Simulation summary

Crystal; Symmetry; Functional; Result
monoclinic NbCuZn11; C2/m, #12; DFT (r2SCAN); "position of the reflectivity dip 650 nm; reflectance R(λ_dip) 50 %"
orthorhombic NaHgCl3; Pnma, #62; r2SCAN+rVV10; crystal density 4.24 g cm⁻³
monoclinic Ga2TeSeS; Cc, #9; r2SCAN+rVV10; V/N 25.7 Å^3/atom
TlCuPuSe2S; P21/m; r2SCAN+rVV10; Pu-site μ_spin magnitude (incl. SOC) 4.11 Bohr magnetons